Simulation summary

compound	space group	case	functional	remark	result
ordered In₀.₂Ga₀.₈Sb	R3m	-	r²SCAN	-	ρ_calc 5.532 g/cm3; average nearest-neighbor distance 2.669 Å; length of lattice vector a 4.398 Å; lattice constant c 53.90 Å; average nearest-neighbor distance at the 4-coordinate Sb site 2.695 Å
Cl₅FPb₂	I4mm	-	GGA-PBEsol	-	heat of formation -1.01 eV atom⁻¹
CaMg₃O₄	Pmmm	-	GGA-PBEsol	-	θD^el 822.3 K
C54 Al₂Ru	-	uniaxial [010] strain of -1.5%	GGA-PBEsol	doubtful: the gap is so narrow that the bands may be crossed or inverted	calculated direct gap Eg,dir 1.226 eV
WV3C4	P-6m2	on the lattice of WMo3C4	HSE12	-	calculated band gap 0.00 eV
W3TaGeSi7	P4mm	-	PET-MAD-S 1.6 (machine-learned potential)	-	frequency of the lowest Γ-point optical mode (negative values denote imaginary frequencies) 82.00 cm^-1
VCu3	Fm-3m	-	HSE	-	calculated band gap 0.00 eV
ordered Zn₀.₅Hg₀.₅S₀.₂₅Se₀.₅Te₀.₂₅	Pmm2	-	Stillinger-Weber (force field)	-	compression modulus 64 GPa